Simulation summary

NpH2 (Fm-3m), Hf substituting for Np, 1 in 16 by GGA-PBEsol (remark: not the ground state) -> ΔE_sub -1.74 eV